Compound	Symmetry	System	Method	⟨dNN(La–O)⟩ [angstrom]	⟨dNN(Bi–O)⟩ [angstrom]
La0.375Bi0.625VO4	I41/amd	random alloy	r²SCAN	2.50	2.46